First-principles data

When perovskite BaTiO3 with 1 Ba replaced by Sr and 1 Ti by Zr in a supercell of 8 formula units (one special quasirandom structure, stress-free) is calculated with DFT-LDA (remark: not checked against measurements), the total energy relative to the perovskite end members (0.875 BaTiO3 + 0.125 SrZrO3) is 7.9 meV per formula unit.